Calculated properties

We ran a collision-limit estimate on CCSD(T)//PBE0-D3(BJ) on the gas-phase reaction [AlH2Me]2 → 2 AlH2Me (remark: not checked against measurements) and found that its log10 of an upper bound on the high-pressure rate constant in s⁻¹ (200 °C) is 1.9, its log10 of an upper bound on the high-pressure rate constant in s⁻¹ (300 °C) is 4.7 and its log10 of an upper bound on the high-pressure rate constant in s⁻¹ (400 °C) is 6.6.